DFT results

Calculations on Zn₅MgO₆ (space group P3m1) (uniaxially strained by +3% along [11̄00]) with GGA-PBEsol yield a cell parameter a of 3.310 Å, a c-axis length of 15.44 Å, a crystallographic density D_x of 5.180 g/cc, a mean NN distance of 1.979 Å, a minimum distance from O to its nearest neighbors of 1.968 Å and a maximum first-shell bond length around oxygen of 1.991 Å. Measurements on unstrained RbOH (P21/m) find a density of 3.2 g/cm³ (298 K). With GGA-PBE, we obtain for RbOH (space group P2₁/m) (+1.6% (001) biaxial strain) a cell parameter a of 4.291 Å, a b-axis lattice constant of 4.311 Å, a c-axis length of 6.179 Å, a crystallographic density D_x of 3.061 g/cc, a mean NN distance of 1.582 Å and a minimum distance from O to its nearest neighbors of 0.973 Å. With GGA-PBEsol, we obtain for Ni₃Mn₃AsP₂ (space group P6̄) (+2.4% (0001) biaxial strain) a cell parameter a of 6.025 Å, a c-axis length of 3.331 Å, a crystallographic density D_x of 7.577 g/cc, a mean NN distance of 2.309 Å, a minimum distance from As to its nearest neighbors of 2.296 Å and a maximum first-shell bond length around arsenic of 2.296 Å. With GGA-PBE, we obtain for Be₂Li₂CTe (space group P4mm) a cell parameter a of 3.375 Å, a c-axis length of 6.913 Å, a crystallographic density D_x of 3.618 g/cc, a mean NN distance of 2.136 Å, a minimum distance from C to its nearest neighbors of 1.780 Å and a maximum first-shell bond length around carbon of 1.780 Å. Calculations on HfMg₂SiO₆ (space group R3) (uniaxially strained by +2.4% along [0001]) with GGA-PBE yield a cell parameter a of 5.074 Å, a c-axis length of 14.00 Å, a crystallographic density D_x of 5.604 g/cc, a mean NN distance of 1.902 Å, a minimum distance from O to its nearest neighbors of 1.790 Å and a maximum first-shell bond length around oxygen of 2.192 Å. Calculations on ordered Sn₀.₈₇₅Si₀.₁₂₅ (space group Cm) (-1.5% (001) biaxial strain) with GGA-PBEsol yield a cell parameter a of 16.51 Å, a b-axis lattice constant of 4.445 Å, a c-axis length of 7.857 Å, a crystallographic density D_x of 5.547 g/cc, a mean NN distance of 2.702 Å and a minimum distance from Si to its nearest neighbors of 2.620 Å. With r²SCAN, we obtain for Ti₂ZrPb₃O₉ (space group Pmm2) (+3% (010) biaxial strain) a cell parameter a of 4.098 Å, a b-axis lattice constant of 11.59 Å, a crystallographic density D_x of 7.484 g/cc, a mean NN distance of 2.020 Å, a minimum distance from O to its nearest neighbors of 1.744 Å and a maximum first-shell bond length around oxygen of 2.099 Å. Calculations on CuAu-ordered Ga2AsP (space group P-4m2) (+2% biaxial strain in the (001) plane) with GGA-PBE yield a cell parameter a of 4.056 Å, a c-axis length of 5.529 Å, a crystallographic density D_x of 4.479 g/cc, a mean NN distance of 2.440 Å, a minimum distance from As to its nearest neighbors of 2.483 Å and a maximum first-shell bond length around arsenic of 2.483 Å. Calculations on Al₃Ga₂InN₆ (space group Cm) (under 16 GPa) with GGA-PBE yield a cell parameter a of 11.55 Å, a b-axis lattice constant of 3.140 Å, a c-axis length of 7.498 Å, a crystallographic density D_x of 5.304 g/cc, a mean NN distance of 1.885 Å and a minimum distance from N to its nearest neighbors of 1.835 Å. Calculations on PbHgBa (space group C2/m) (+1.5% (001) biaxial strain) with r²SCAN yield a cell parameter a of 12.40 Å, a b-axis lattice constant of 5.408 Å, a c-axis length of 8.606 Å, a crystallographic density D_x of 8.830 g/cc, a mean NN distance of 3.215 Å and a minimum distance from Pb to its nearest neighbors of 3.104 Å. With GGA-PBE, we obtain for GaAuSc (space group P6₃mc) (-0.8% (0001) biaxial strain) a cell parameter a of 4.415 Å, a c-axis length of 6.582 Å, a crystallographic density D_x of 9.316 g/cc, a mean NN distance of 2.693 Å, a minimum distance from Ga to its nearest neighbors of 2.566 Å and a maximum first-shell bond length around gallium of 2.566 Å. With PBE+U, we obtain for ZnCo₅O₈ (space group F4̄3m) a cell parameter a of 8.144 Å.